First-principles data

Formula  System  Method  Remark  Zr 3d5/2 binding energy (referenced to the vacuum level of the adsorbate-free surface, calibrated to one measured line) [eV]
monoclinic ZrO2(-111) hydroxylated to 4.5 bridged OH groups/nm²  Zr atom (in C7H11NZr; bonded to N and 5 C, and to 3 O of the surface) of the adsorbed product of the step O-H* + O-Zr(C5H5)(NMe2)2* → (O)2Zr(C5H5)(NMe2)* + HNMe2 (earlier: ZrCp(NMe2)3 binds at O-H and loses NMe2 as HNMe2), adsorbate coverage of 0.75 per nm²  HSE06 ΔSCF on r²SCAN+rVV10 geometries  its lab check passed, but had no case like this; its calibration, in a metal, may not carry over; the product may have lower forms; less sure for a transition metal in a compound  185.52